We ran PBEsol ΔSCF on r2SCAN+rVV10 geometries on a C atom (bonded to H, 2 C and Hf; one of 10 alike) of intact adsorbed HfCp2Me2 on dried amorphous SiO2, with strained, exposed Si and 1.4 free OH per nm² (coverage 0.69 per nm²) (remark: not checked against measurements; one small patch, and a learned potential made the glass; the surface is metastable, as it has a lower form; partly dissociated, with a bond stretched by over 18%; at best metastable, as a reacted form is lower) and found that its core-level C 1s binding-energy shift (relative to C bonded to H, 2 C and Hf in gaseous HfCp2Me2) is 1.26 eV.
We ran HSE06 ΔSCF on r2SCAN+rVV10 geometries on a C atom (in C5H7O2; bonded to 3 H and C; one of 2 alike) of reacted acetylacetone (enol) (split into C5H7O2 (on Hf) and H (on O)) on clean m-HfO2(-111) (coverage 0.76 × 10¹⁴ cm⁻²) (remark: not checked against measurements; other products may be lower) and found that its C 1s chemical shift relative to C bonded to 3 H and C in gas-phase Hacac, mean of 2 such atoms is -0.79 eV.
We ran PBEsol ΔSCF on r2SCAN+rVV10 geometries on a C atom (in a molecule with no bond to the surface; bonded to H, 2 C and Ru; one of 5 alike) of intact adsorbed (2,4-dimethylpentadienyl)(ethylcyclopentadienyl)ruthenium on hydroxylated α-Al2O3(0001) (15.3 bridging OH/nm²) (coverage 0.73 × 10¹⁴ cm⁻²) (remark: not checked against measurements) and found that its core-level C 1s binding-energy shift (relative to C bonded to H, 2 C and Ru in gaseous Ru(EtCp)(dmpd), a mean over 5 such atoms) is -0.89 eV.
When a C atom (bonded to 3 H and N; one of 8 alike) of intact adsorbed Hf(NMe2)4 on half-monolayer (2×1) phase of O in triply coordinated sites on Mo(110) (coverage 0.89 × 10¹⁴ cm⁻²) is calculated with PBEsol ΔSCF on r2SCAN+rVV10 geometries (remark: not checked against measurements; partly dissociated, with a bond stretched by over 18%; at best metastable, as a reacted form is lower; the hole is probably overscreened in this small cell; a charge-transfer final state, so the main line may lie higher), the core-level C 1s binding-energy shift (relative to C bonded to 3 H and N in gaseous Hf(NMe2)4, a mean over 8 such atoms, after adding the adsorbate-free surface's work function) is 0.39 eV.
When a C atom (bonded to N and 3 C; C-N 1.51 Å, C-C 1.52 to 1.53 Å) of intact adsorbed SiH2(NHtBu)2 on bare β-Si3N4(0001) (coverage 0.67 per nm²) is calculated with PBEsol ΔSCF on r2SCAN+rVV10 geometries (remark: not checked against measurements; the surface is metastable, as it has a lower form; partly dissociated, with a bond stretched by over 18%; at best metastable, as a reacted form is lower), the core-level C 1s binding-energy shift (relative to C bonded to N and 3 C in gaseous SiH2(NHtBu)2) is 0.18 eV.
We ran PBEsol ΔSCF on r2SCAN+rVV10 geometries on a C atom (bonded to 2 H, O and C; one of 3 alike) of intact adsorbed (3-aminopropyl)triethoxysilane on H/Ru(0001) (1 ML, fcc hollow) (coverage 0.63 × 10¹⁴ cm⁻²) (remark: not checked against measurements; at best metastable, as a reacted form is lower) and found that its core-level C 1s binding-energy shift (relative to C bonded to 2 H, O and C in gaseous APTES, after adding the adsorbate-free surface's work function) is -0.55 eV.
When a C atom (bonded to 3 F and C) of intact adsorbed CF3COOH on (-111)-oriented monoclinic ZrO2 after surface hydroxylation (4.5 × 10¹⁴ OH/cm² in bridging sites) (coverage 0.75 × 10¹⁴ cm⁻²) is calculated with PBEsol ΔSCF on r2SCAN+rVV10 geometries (remark: not checked against measurements; at best metastable, as a reacted form is lower; a bond of the surface opens), the C 1s core-level shift (CLS) from the line of C with bonds to 3 F and to C in gas-phase CF3COOH is -2.32 eV.